Computed values

2,4-pentanedione (enol tautomer) on bare Ag(111), molecularly adsorbed at 0.87 per nm² by r²SCAN+rVV10 → shortest bond from adsorbate O to surface Ag 2.70 Å, largest change in O-H bond length on adsorption -0.010 Å